DFT results

O2Si (No. 70), B incorporated on the Si sublattice, 1 in every 12 substituted by DFT-PBEsol -> total magnetic moment per cell 1 μB, maximum site-projected spin moment 0.174 μB
HfSeTe (P3m1), sheet, 2 layers by PBE+D3(BJ) -> N(E) within ~0.2 eV of EF 0.221 states/eV per atom
antifluorite Br6K2Os by DFT-PBEsol (remark: doubtful: the result may have an error that comes from the set-up or the analysis) -> N(E) within ~0.4 eV of EF 0.453 states/eV per atom
Bi2TeSe (R-3m), (11-20) surface, 9.4 Å film by PBEsol+D3 -> computed bandgap 0.00 eV